DFT results

| crystal | case | theory | remark | segregation energy ΔE_seg from a bulk W substitutional site (negative if bound) [eV] |
|---|---|---|---|---|
| bcc W Σ3 (112)[1-10] symmetric tilt grain boundary containing F solute | on a W site at a distance of 0.7 Å from the grain boundary plane, 1 solute atom per 0.74 nm² of boundary | r²SCAN | this method missed its lab check | -1.15 |